formula; symmetry; system; method; remark; ionization potential [eV]
V3S4; C2/m; (010) surface, 6.4 Å film; r2SCAN meta-GGA; not the ground state; 5.08
AcFBrI; -; Cl at the F position in a sheet, 1-in-9 replacement; DFT (PBEsol); -; 6.78
Au2BrI; -; Cl at the I position in a sheet, 1-in-9 replacement; rMS-RPBEl; doubtful; 4.75
CaPS3; -; neutral Ca monovacancy in a sheet, 40-atom host supercell; DFT-LDA; doubtful; 6.87
HgGeS; -; slab cut parallel to the (11-20) plane, approximately 9 Å thick; r2SCAN meta-GGA; -; 5.02
Ge3Se2Te(010) slab; P21/m, monoclinic; film thickness 8.1 Å; HISS; -; 5.12
SrGeTeO6(11-20) slab; P312, trigonal; film thickness 7.6 Å; HSE06 hybrid DFT; -; 7.86
ZrPtSe4; C2/m; sheet, 1 layer; EV93; -; 4.95
IrSbP(010) slab; P21/c, monoclinic; film thickness 12.3 Å; TPSS; -; 4.85
AlSiP3(001) slab; Pnma, orthorhombic; film thickness 6.1 Å; DFT (PBEsol); -; 5.17
Sc2MoO6(001) slab; P42/mnm, tetragonal; film thickness 13.9 Å; DFT (PBEsol); -; 4.46
MgHgSe2(010) slab; Cm, monoclinic; film thickness 10.7 Å; HSE06 hybrid DFT; -; 6.32
SnAt2; -; Al at the Sn position in a sheet, 1-in-12 replacement; DFT (PBEsol); -; 4.27
Cs2CaCd2S4(010) slab; C2/m, monoclinic; film thickness 4.2 Å; r2SCAN meta-GGA; -; 4.55
SrAuP(11-20) slab; P-6m2, hexagonal; film thickness 4.3 Å; DFT (PBEsol); -; 3.42
InRhBr6; C2, monoclinic; nanosheet, 2 ML; sX-LDA; -; 7.80
LiVSi2O6(001) slab; C2/c, monoclinic; film thickness 4.9 Å; r2SCAN meta-GGA; -; 5.58
SnGeO3; R-3, rhombohedral; nanosheet, 2 ML; HSE06 hybrid DFT; -; 5.55
Mg2AuGaSe4; I-42m; (100) surface, 14.8 Å film; SG4; -; 5.82
MoSeTe; Pnnm, orthorhombic; nanosheet, 3 ML; OFR2; -; 4.91
SmSF; P4/nmm; (100) surface, 3.9 Å film; HISS; -; 7.37
Pt3Sn2SeS9; Cm, monoclinic; nanosheet, 1L; optB88-vdW; doubtful; 5.90
InGa2P3; C2; (100) surface, 17.7 Å film; HSE06 hybrid DFT; -; 5.63
Hf2CN4(11-20) slab; P-3m1, trigonal; film thickness 3.5 Å; optB88-vdW; -; 5.16